Computed values

| Formula | Functional | hcp−fcc hollow-site energy difference [eV] |
|---|---|---|
| isolated platinum adatom on the (111) surface of aluminum subjected to 1.5% tensile biaxial strain | r²SCAN+rVV10 | 0.054 |